First-principles data

one Re atom on a free-standing 1H-MoSe2 sheet with an O impurity on one Se site of the upper surface, at the transition state for passing through by r²SCAN+rVV10 -> shortest Re-Se distance 2.36 angstrom, deformation energy, E_def, of the 2D sheet 4.54 eV